First-principles data

Task: estimate the HISS result for C-for-O substitution near the interface of a-SiO$_2$ capping a-InGaZnO$_4$ (model 2) (at a depth of 3.4 Å in amorphous InGaZnO$_4$ from interface 2) (remark: one site in one model; one charge is only metastable; the glass itself may hold the carrier; the defect moves or rebonds away from this site; includes a wider rearrangement of the stack; an unsure charge correction; its depth differs with its charge; the same calculation in HSE06 missed its lab check).
Answer: (+6/+5) charge transition level above the VBM of amorphous InGaZnO$_4$ 3.73 eV